Formula; Space group; System; Functional; Remark; Formation energy [eV per atom]; experiment
Hf2ScKO6; #38; -; DFT-PBE; -; -3.2; -
InSc2YN4; #119; -; r2SCAN+SOC; doubtful: it includes the strain energy of another functional's geometry; -1.5; -
CrHf2N3; #139; -; PET-OMat-S (machine-learned potential); -; -1.4; -
Cr3ZrN4; #166; -; SevenNet-l3i5 (machine-learned potential); -; -0.7; -
Al3B5P8; #156; -; PET-OMat-S (machine-learned potential); doubtful: it includes the strain energy of another functional's geometry; 0.0; -
Sn2ZrGeS4Se4; C2; -; DFT-PBEsol; -; -0.5; -
GeSb2Se2Te2; #119; -; revPBE; -; -0.1; -
Rb4AsF; #166; -; DFT-PBEsol; -; -0.9; -
ZrSiC2; #160; -; DFT (LDA); doubtful: it includes the strain energy of another functional's geometry; 0.0; -
AuAg2Cl3; #164; -; DFT (r2SCAN); doubtful: it includes the strain energy of another functional's geometry; -0.4; -
Mo2Si3Ge; #38; -; PET-OMAD-S (machine-learned potential); -; -0.5; -
MnTaC2; Amm2; -; DFT (r2SCAN); doubtful: it includes the strain energy of another functional's geometry; 0.6; -
Al2InB3N6; #187; -; r2SCAN+D3(BJ); doubtful; 0.2; -
Fe4MnNb; #186; -; DFT-PBEsol; -; -0.1; -
AsCl3; P212121; -; MACE-MPA-0+D3(BJ) (machine-learned potential); -; -0.9; -
CoNiSn2; Pmma; -; DFT (r2SCAN); -; -0.1; -
PdPtFe2; #139; -; DFT (LDA); doubtful: it includes the strain energy of another functional's geometry; -0.1; -
AlBiS3; #161; -; DFT-PBE; doubtful: it includes the strain energy of another functional's geometry; -0.6; -
GaAg4Fe2Si; #166; -; DFT-PBE; -; 0.3; -
GaInPAs; #25; -; DFT-PBE; -; -0.3; -
NiCo2RuSi8; #123; -; RPBE; -; -0.3; -
ScYGe; #139; -; PET-OMat-S (machine-learned potential); -; -0.7; -
ZnNiPCl; -; nanosheet; PET-OMat-S (machine-learned potential); -; -0.1; -
α-quartz SiO2; #154; -; r2SCAN+D4; -; -3.1; formation enthalpy = -910.94 kJ/mol (alpha quartz)
SnCrMoSe6; P3m1; -; rev-vdW-DF2; -; -0.3; -
MnCoSi; P63/mmc; -; DFT (LDA); -; -0.4; -
AuSbTe2; #156; -; DFT-PBE; -; 0.1; -
NiBNP; P-6m2; -; rev-vdW-DF2; -; 0.4; -
Sc3GaSeTe5; -; nanosheet; PET-OMAD-S (machine-learned potential); -; -0.9; -
GaAlTe3; Cm; -; DFT (r2SCAN); doubtful: it includes the strain energy of another functional's geometry; -0.3; -
FeTaGe; #62; -; DFT-PBE; -; -0.3; -
4H-ZnS; -; -; DFT-PBEsol; doubtful: it includes the strain energy of another functional's geometry; -0.8; ZnS (phase not stated): formation enthalpy = -201.7 kJ/mol (298 K)